| crystal | symmetry | case | theory | remark | result | experimental value |
|---|---|---|---|---|---|---|
| Sr₂PdAuIn₄(010) slab | Amm2 | d_slab = 9.1 Å | r²SCAN | - | electron work function 3.53 eV | - |
| MgPd₄Zn₂Ga | P4/mmm | neutral vacancy on the palladium sublattice, periodic cell with 32 atoms | r2SCAN+rVV10 | - | mean density of states in a window of roughly ±0.4 eV centred on E_F 0.310 states/eV per atom | - |
| CsCl-type ScIr(110) slab | - | d_slab = 13.5 Å | HSE | doubtful: it includes the strain energy of another functional's geometry | specific surface energy 2.15 J m⁻² | - |
| Al₄PAsSb₂ | Amm2 | - | HSE | - | electron effective mass 0.22 m₀ | - |
| FeCo3Pd2 | P3m1 | (11-20) surface, 5.2 Å film | r²SCAN | - | electron work function 4.39 eV | - |
| Ta₃NbN₅ | Cm | - | PET-MAD-S 1.6 (machine-learned potential) | - | ΔE_f -1.28 eV per atom | - |
| Cu₂SnBi | P3̄m1 | - | MACE-MPA-0 (machine-learned potential) | - | ΔE_f 0.05 eV per atom | - |
| TiRu₃Al₂ | P3̄m1 | - | r²SCAN | - | volume per atom 13.7 Å³ per atom | - |
| CaCu₁₂ | C2/m | neutral vacancy on the copper sublattice (site 1 of 3), 26-atom supercell, Ca-rich conditions | r²SCAN | - | formation energy 1.09 eV | - |
| Sc2AsSb | R-3m | Te substituting for Sb, 1 in 7 | LAK | doubtful: it includes the strain energy of another functional's geometry | substitution energy E_sub -0.83 eV | - |
| paratellurite (tellurium(IV) oxide) | - | (100) surface plane, d_slab = 9.7 Å | r²SCAN | - | theoretical E_g 3.34 eV | bulk TeO2 (α, P41212): optical gap 3.75 eV |
| YScFe2CGe2 | Cm | (010) surface, 7.7 Å film | GGA-PBEsol | - | mean density of states in a window of roughly ±0.2 eV centred on E_F 0.845 states/eV per atom; spin polarisation near the Fermi level -13.34 %; highest spin magnetic moment among all atomic sites 1.029 Bohr magnetons | - |
| ordered Sc₀.₅Al₀.₅N | C2/m | - | r²SCAN | - | lattice constant a 13.31 Å; lattice parameter b 3.032 Å; lattice constant c 10.08 Å | - |
| CaTlI3 | - | Cd substituting for Tl in a sheet, 1 in 6 | HSE | doubtful | E_vac − E_VBM 4.98 eV | - |
| B11 TiAg | P4/nmm | Pb substituting for Ti, 1 in 16 | GGA-PBEsol | - | substitution energy E_sub 0.75 eV | - |
| Mg₂Zr₆Co₅Ru₃ | Pm | - | SOGGA | doubtful: it includes the strain energy of another functional's geometry | ΔE_f -0.32 eV per atom | - |